Simulation summary

When orthorhombic Rh2 Si1 [Pnma] is calculated with LAK, the Rh spin moment is 0.00 Bohr magnetons.

When B2 YRh [Pm-3m] is calculated with vdW-DF-cx, the Rh spin moment is 0.00 Bohr magnetons.

We ran vdW-DF-cx on tetragonal Fe1 Rh2 Sn1 [I4/mmm] and found that its Rh spin moment is 0.37 Bohr magnetons and its Fe spin moment is 3.10 Bohr magnetons.

We ran PBE0 on pyrite-type RhSe2 [Pa-3] and found that its Rh spin moment is 0.55 Bohr magnetons.